{"compound": "La4CuAg5", "space_group": "Amm2", "method": "r²SCAN", "elastic Debye temperature [K]": 150.8}